We ran HSE06 on r2SCAN geometries on an In atom (bonded to 5 O and 1 H; to 5 O without the defect; 1.96 Å from the defect) at interstitial H (charge -1; as H on metal; nearest metals Ga at 1.6 Å, In at 2.0 Å, Ga at 2.9 Å, Ga at 3.1 Å and Ga at 3.1 Å) in amorphous InGaZnO4 of low density (5.24 g/cm³) (remark: such values missed their lab check, which had only other elements; a learned potential made the glass; usually not the lowest form at this charge; the sign means little, as η is near 1) and found that its quadrupole coupling constant C_Q of ¹¹⁵In is 116 MHz.

When the reaction Al(CH3CH(CH2)CH3)2I* → Al(CH3CH(CH2)CH3)I* + CH3CH(CH2)CH3* on Al-terminated Al3Ti(110) is calculated with harmonic transition-state theory on optB88-vdW//rev-vdW-DF2 (remark: the same calculation in rev-vdW-DF2 missed its lab check on barriers; no saddle, as the path falls straight to the products), the base-10 logarithm of the forward reaction rate constant in s⁻¹ at 200 °C is 13.0, the base-10 logarithm of the forward reaction rate constant in s⁻¹ at 300 °C is 13.1, the base-10 logarithm of the forward reaction rate constant in s⁻¹ at 400 °C is 13.1, the log10 of the site-normalized backward rate constant in s⁻¹ at unit coverages, 300 °C is 9.4 and the log10 γ at 300 °C, γ = reaction probability per gas-surface collision is 0.0.

When a bilayer of α-In2Se3-type Ga2Se3 (fourfold side down) on α-In2Se3-type Ga2Se3 (fourfold side up) sliding from AcBbA BaAcB to AcBbA CbBaC stacking (stacking written from the bottom layer up, anion sites capitalized) is calculated with r2SCAN+rVV10 (remark: not checked against measurements; rough, as the fitted sliding curve is poor; a change to the β form may be easier than sliding), the sliding barrier (out of AcBbA CbBaC stacking) is 15.57 meV per unit cell, the sliding barrier per area (out of AcBbA CbBaC stacking) is 1.260 meV/Å² and the sliding barrier (out of AcBbA BaAcB stacking) is 14.64 meV per unit cell.

We ran CCSD(T)//ωB97X-D3(BJ) on the OH⁺ + TiCl(OH) + 2e⁻ fragmentation channel of gas-phase TiCl(OH)2 under electron impact (remark: not checked against measurements) and found that its thermodynamic energy threshold E_thr at 0 K is 18.12 eV.

When Ge on Zr's site in monoclinic ZrO2 in P21/c (charge -1, spin 1/2, about C1 symmetry, nucleus: O with 3 Zr at 2.10 to 2.17 Å, 2.57 Å from the atom with the most spin) is calculated with DD-PBE0 on HSE06 geometries (remark: this charge is never the stable one), the ¹⁷O isotropic hyperfine coupling constant is -55.6 MHz, the A_dip(¹⁷O) (A∥ = A_iso + 2A_dip) is -9.28 MHz, the ¹⁷O NQCC is 0.48 MHz and the net unpaired spin inside the atomic Voronoi polyhedron is 0.071 electrons.

We ran optB88-vdW//rev-vdW-DF2 on an adlayer of C2H4 on Si-terminated IrSi(011) (axes b < a < c) (1.57 nm² cell) (remark: not checked against measurements; a forced packing, past saturation; lies above a mixture of thinner and denser layers in rev-vdW-DF2) and found that its average binding energy per adsorbate at 5.7 per nm², with negative meaning bound is -0.94 eV.

We ran r²SCAN on the (B_Ga + F_i) complex in wurtzite GaN (lowest formation energy configuration for each q) (remark: not checked against measurements) and found that its ΔV_rel (q = -1, E_F = E_V) is 2.3 Å3, its defect relaxation volume in charge state -1 at E_F = E_CBM is -3.5 Å3, its gradient of formation energy against tensile biaxial strain, (001) plane, charge -1, p-type limit (E_F at VBM) is 260 meV/% and its first derivative of the defect formation energy with respect to tensile strain, [100] uniaxial stress, q = -1, Fermi level pinned at the top of the valence band is 88 meV/%.

We ran rev-vdW-DF2//r2SCAN+rVV10 on the reaction O-H* + Mo(NMe2)4 → O-Mo(NMe2)3* + HNMe2 (Mo(NMe2)4 = tetrakis(dimethylamido)molybdenum) at a full inhibitor layer of acetic acid (bound by AcOH + OH* → C2H3O2* + H2O; 3.4 per nm²) on a-SiO2 with a surface OH coverage of 4.1 per nm² (surface cell area 1.45 nm²) (remark: not checked against measurements; from a constrained structure, not a true saddle; one patch of a glass that a learned potential made; the slab has a lower form) and found that its apparent barrier (transition state vs. separated reactants) is 0.42 eV and its surface reaction barrier starting from the adsorbed state is 1.03 eV.